First-principles data

HZO (space group #7), silicon–scandium complex (SiHf–ScHf), polar orthorhombic phase, Hf and Zr in alternate (001) planes, charge 0, spin 1/2, about C1 symmetry, nucleus: Sc with 7 O at 2.04 to 2.80 Å, part of the defect, 2.8 Å from the atom with the most spin / hybrid DFT (HSE06) (remark: a lower, rearranged state exists) / net spin on the atom (in its Voronoi cell) -0.001 electrons / net d spin on the atom (in its PAW sphere) -0.001 electrons
zinc-blende SiGe, oxygen–phosphorus complex (O(i)–P(Ge)), an ordered alloy, charge 0, spin 1/2, about Cs symmetry, nucleus: Si with 1 P at 2.32 Å and 3 Ge at 2.37 to 2.41 Å, 2.32 Å from the atom with the most spin, mean of 2 alike / r²SCAN on HSE06 geometries (remark: this charge is never the stable one; probably depends on the cell's size; sensitive to the k-mesh) / net spin on the atom (in its Voronoi cell) 0.071 electrons
monoclinic zirconia (space group #14), silicon–niobium complex (SiZr–NbZr), charge -1, spin 1, about C1 symmetry, nucleus: Zr with 7 O at 2.07 to 2.26 Å, 3.45 Å from the atom with the most spin / hybrid DFT (HSE06) / net spin on the atom (in its Voronoi cell) 0.006 electrons / net s spin on the atom (in its PAW sphere) 0.002 electrons / net d spin on the atom (in its PAW sphere) 0.005 electrons
hafnon (hafnium silicate), titanium–phosphorus complex (TiHf–PSi), charge -1, spin 1, about Cs symmetry, nucleus: Ti with 7 O at 2.13 to 2.46 Å, part of the defect and with the most spin / hybrid DFT (HSE06) / net spin on the atom (in its Voronoi cell) 1.743 electrons / net s spin on the atom (in its PAW sphere) 0.008 electrons / net p spin on the atom (in its PAW sphere) 0.008 electrons / net d spin on the atom (in its PAW sphere) 1.666 electrons
α-quartz SiO2 (space group P3221), S on O's site next to interstitial H, charge 0, spin 1/2, about C1 symmetry, nucleus: S with 2 Si at 2.08 to 2.09 Å and 1 H at 2.21 Å, part of the defect, 2.21 Å from the atom with the most spin / hybrid DFT (HSE06) (remark: this charge is never the stable one) / net spin on the atom (in its Voronoi cell) 0.153 electrons / net s spin on the atom (in its PAW sphere) 0.007 electrons / net p spin on the atom (in its PAW sphere) 0.093 electrons / net d spin on the atom (in its PAW sphere) 0.004 electrons
polar orthorhombic hafnium oxide (space group #29), scandium–fluorine complex (ScHf–FO), charge -1, spin 1/2, on the O site with 3 Hf at a mean 2.10 Å, about C1 symmetry, nucleus: Hf with 7 O at 2.04 to 2.26 Å, 3.25 Å from the atom with the most spin / hybrid DFT (HSE06) (remark: this charge is never the stable one; the electron may be partly the host's own) / net spin on the atom (in its Voronoi cell) 0.230 electrons / net s spin on the atom (in its PAW sphere) 0.002 electrons / net p spin on the atom (in its PAW sphere) 0.004 electrons / net d spin on the atom (in its PAW sphere) 0.180 electrons
cubic yttrium oxide (space group #206), calcium–calcium complex (CaY–CaY), charge -1, spin 1/2, on the Y site with 6 O at a mean 2.28 Å and the Y site with 6 O at a mean 2.28 Å, about C1 symmetry, nucleus: Y with 6 O at 2.25 to 2.29 Å, 2.29 Å from the atom with the most spin / hybrid DFT (HSE06) (remark: this charge is never the stable one) / net spin on the atom (in its Voronoi cell) -0.011 electrons / net s spin on the atom (in its PAW sphere) -0.002 electrons / net p spin on the atom (in its PAW sphere) -0.007 electrons / net d spin on the atom (in its PAW sphere) -0.013 electrons / net f spin on the atom (in its PAW sphere) 0.001 electrons
hexagonal La2O3 (space group P-3m1), Sn on La's site, charge -2, spin 1/2, about C1 symmetry, nucleus: La with 7 O at 2.32 to 2.81 Å, 4.03 Å from the atom with the most spin, mean of 2 alike / hybrid DFT (HSE06) (remark: this charge is never the stable one) / net spin on the atom (in its Voronoi cell) 0.005 electrons / net p spin on the atom (in its PAW sphere) 0.001 electrons / net d spin on the atom (in its PAW sphere) 0.003 electrons / net f spin on the atom (in its PAW sphere) 0.001 electrons
monoclinic gallium oxide, silicon–magnesium complex (SiGa–MgGa), charge +1, spin 1/2, on the Ga site with 4 O at a mean 1.84 Å and the Ga site with 6 O at a mean 2.00 Å, about C1 symmetry, nucleus: Si with 4 O at 1.64 to 1.66 Å, part of the defect, 4.48 Å from the atom with the most spin / hybrid DFT (HSE06) / net spin on the atom (in its Voronoi cell) 0.000 electrons
4H-silicon carbide, interstitial carbon paired with a vanadium-on-silicon substitution, 4H polytype, charge +1, spin 1, on the quasi-cubic site of Si, about C3v symmetry, nucleus: Si with 4 C at 1.86 to 1.92 Å, 3.93 Å from the atom with the most spin, mean of 3 alike / hybrid DFT (HSE06) (remark: the ground state is unsure) / net spin on the atom (in its Voronoi cell) 0.021 electrons / net s spin on the atom (in its PAW sphere) 0.003 electrons / net p spin on the atom (in its PAW sphere) 0.009 electrons / net d spin on the atom (in its PAW sphere) 0.005 electrons
diamond-cubic Ge (space group Fd-3m), Bi on Ge's site next to S on Ge's site, at the measured lattice, charge 0, spin 1/2, about Cs symmetry, nucleus: Ge with 4 Ge at 2.45 Å, 6.15 Å from the atom with the most spin, mean of 2 alike / hybrid DFT (HSE06) (remark: this charge is never the stable one; sensitive to the k-mesh) / net spin on the atom (in its Voronoi cell) 0.026 electrons / net s spin on the atom (in its PAW sphere) 0.004 electrons / net p spin on the atom (in its PAW sphere) 0.011 electrons / net d spin on the atom (in its PAW sphere) 0.001 electrons
gallium phosphide, tantalum-on-gallium substitution (TaGa), charge 0, spin 1, about Td symmetry, nucleus: Ga with 4 P at 2.36 Å, 7.72 Å from the atom with the most spin, mean of 12 alike / DD-PBE0 on HSE06 geometries / net spin on the atom (in its Voronoi cell) 0.002 electrons